Neutral interstitial oxygen (O_{i}) in InCu3O2 [R-3m, rhombohedral] (24-atom cell, from the pure elements) was studied in PBEsol, where its defect formation energy equals -1.2 eV.
Neutral antisite sulfur on the selenium sublattice (SSe) in In4S5Se [C2, monoclinic] (40-atom cell, from the pure elements) was studied in PBEsol (remark: doubtful: it includes the strain energy of another functional's geometry), where its defect formation energy equals -0.2 eV.